DFT (PBE) run on rutile HfO2 in P42/mnm, -1.5% biaxial strain in the (001) plane finished: lattice constant a = 4.803 Å, lattice constant c = 3.272 Å, density = 9.263 g/cm³, mean distance to the nearest neighbour = 2.078 Å, shortest distance from O to its first shell of neighbours = 2.078 Å, longest distance from O to its first shell of neighbours = 2.101 Å; vs expt.: unstrained HfO2 (phase not stated): density 10.2 g/cm³
DFT (PBEsol) run on PtNi3GeSi3 in Pm, #6, +1% equibiaxial strain in (001) finished: lattice constant a = 5.321 Å, lattice constant b = 3.457 Å, lattice constant c = 5.687 Å, density = 8.383 g/cm³, mean distance to the nearest neighbour = 2.326 Å, shortest distance from Ni to its first shell of neighbours = 2.247 Å